Simulation summary

DLPNO-CCSD(T)/CBS//B3LYP-D4 plus ωB97M-V/SMD solvation gives the aqueous cleavage of the Si-O bond of Si(OH)F2-OSiH3 (a cluster model of SiO2) by NH2OH (by its O) (3 further explicit waters, etchant at 1 mol/L, associative path) (remark: this method missed its lab check) a largest free energy barrier at 25 °C measured from the reactants or any preceding on- or off-pathway minimum of 77.9 kJ/mol and a log10 of the Eyring rate constant per bond (s⁻¹) at 25 °C and 1 M etchant of -0.9.